{"formula": "ScGaAl", "sg": "P-6m2", "xc": "HSE06", "remark": "doubtful: it includes the strain energy of another functional's geometry", "formation energy per atom [eV per atom]": -0.6}